Computed values

ZrMn$_4$P$_2$ [P4$_2$/mnm] by PBEsol+DMFT at 600 K with a fixed double counting → magnetic ions' share of the states at the poorer edge of the gap by DMFT, taken as 0 if there is no gap or a wide band sets it 0.0 %
Mg$_2$AlCr$_3$O$_8$ [R-3m], double counting: following, kelvin: 600 by PBEsol+DMFT at 600 K → magnetic ions' share of the states at the poorer edge of the gap by DMFT, taken as 0 if there is no gap or a wide band sets it 82 %, mean lasting moment of the Cr atoms by DMFT 2.9 μB
NdMnNiGe$_2$ [I-4m2], double counting: fixed, kelvin: 600 by PBEsol+DMFT at 600 K with a fixed double counting (remark: 4f levels left out) → magnetic ions' share of the states at the poorer edge of the gap by DMFT, taken as 0 if there is no gap or a wide band sets it 0.0 %
τ-MnAl by PBEsol+DMFT at 600 K with a fixed double counting → magnetic ions' share of the states at the poorer edge of the gap by DMFT, taken as 0 if there is no gap or a wide band sets it 0.0 %, mean lasting moment of the Mn atoms by DMFT 2.6 μB
Mn2Fe2AlB4 [Immm], double counting: fixed, kelvin: 600 by PBEsol+DMFT at 600 K with a fixed double counting → magnetic ions' share of the states at the poorer edge of the gap by DMFT, taken as 0 if there is no gap or a wide band sets it 0.0 %
TlMnF$_4$ [C2/c], double counting: following, kelvin: 600 by PBEsol+DMFT at 600 K → magnetic ions' share of the states at the poorer edge of the gap by DMFT, taken as 0 if there is no gap or a wide band sets it 1 %
MnFe$_2$O$_4$ [Imma], double counting: following, kelvin: 600 by PBEsol+DMFT at 600 K → magnetic ions' share of the states at the poorer edge of the gap by DMFT, taken as 0 if there is no gap or a wide band sets it 31 %
ThCo$_2$Si$_2$ [I4/mmm], double counting: fixed, kelvin: 600 by PBEsol+DMFT at 600 K with a fixed double counting → magnetic ions' share of the states at the poorer edge of the gap by DMFT, taken as 0 if there is no gap or a wide band sets it 0.0 %